Computed values

## cobalt nickel aluminum silicide (Co₃NiAlSi₃) (P2₁), (011) surface plane, NSP calculation
DFT-r2SCAN results
E_surf: 2.18 J/m^2

## ScMoO3 (R3c), (01-12) surface
r²SCAN+U results
E_surf: 1.46 J/m^2